Task: estimate the r2SCAN with a full core hole result for an O atom (neighbours Zn at 2.01 Å (which has 4 O), Zn at 2.02 Å (4 O), In at 2.09 Å (6 O), In at 2.57 Å (6 O)) in low-density a-InGaZnO4 model with ρ = 4.75 g·cm⁻³ (defect-free quenched configuration #7, spectral broadening 1 eV, measured ZnO peak used as the energy calibration standard) (remark: such values missed their lab check; a learned potential made the glass).
Answer: O K-edge XANES onset energy at σ = 0.25 Mb 531.42 eV, O K-edge XAS intensity-weighted average energy (IWAE, 528–548 eV) 538.06 eV, O K-edge NEXAFS peak position (1st of 2) 534.2 eV and absorption peak position E_peak at the O K edge (peak 2 of 2) 541.6 eV